DFT results

HSE06 predicts that the (100) surface of Ti2PtAl3 (Cmmm) (9.5 Å film) has a density of states within about 0.2 eV of the Fermi level of 0.392 states/eV per atom.
optB88-vdW predicts that SrMgPd(1 0 0) surface (Pnma, orthorhombic) (11.3 Å thin film) has a density of states within about 0.2 eV of the Fermi level of 0.509 states/eV per atom.
PBEsol predicts that Ra2LuMoO6 (Fm-3m, cubic) has a density of states within about 0.2 eV of the Fermi level of 0.349 states/eV per atom, a shear modulus (Hill average) of 89.39 GPa, a Young's modulus (Hill average) of 224.7 GPa, an elastic constant C11 of 295.8 GPa, an elastic constant C12 of 83.10 GPa and an elastic constant C44 of 79.58 GPa.
PBEsol gives TaNb2Mo3(1 1 0) surface (P4/mmm, tetragonal) (9.0 Å thin film) a density of states within about 0.2 eV of the Fermi level of 0.895 states/eV per atom.